{"compound": "cotunnite-type CaH2", "space_group": "Pnma", "experiment": "formation enthalpy = -186.2 kJ/mol (298 K)", "method": "SCAN+rVV10", "formation energy [eV atom⁻¹]": -0.70}